Calculated properties

Re3Si2Te6 [P-31c] by HSEsol -> calculated band gap 0.0 eV
trigonal Ta2Sn3Se10 [P-3m1, #164] by rev-vdW-DF2 -> density of states within about 0.4 eV of the Fermi level 0.306 states/eV per atom